DFT results

Crystal  Case  Method  Remark  Result
vitreous Si2N2O  reaction Si-N + H2O → Si-OH + H-N of one molecule with one Si-N bond, representative scissile bond of 1.75 Å, attacked Si center 4-fold coordinated by N, departing N 3-fold by Si, angled 90° and 151° from that bond  rev-vdW-DF2 on r²SCAN+rVV10 geometries  barely checked against measurements; a learned potential made the glass; probably about 0.2 eV too low, to judge by coupled cluster on molecules  relative TS energy ΔE_TS (w.r.t. the gas-phase reactant and guest-free glass) 2.60 eV
reaction MnO2(g) + e⁻ → MnO⁺(g) + O⁻(g) + e⁻  -  ωB97M-V//ωB97X-D3(BJ)  not checked against measurements; unsure, as CCSD(T) disagrees; spin-contaminated  thermodynamic threshold energy at 0 K 10.88 eV